Formula; Symmetry; Case; Method; Theoretical bandgap energy [eV]
rhombohedral CuGeAsSe (11-20); R3m; 7.9 Å thin film; r2SCAN+SOC; 0.4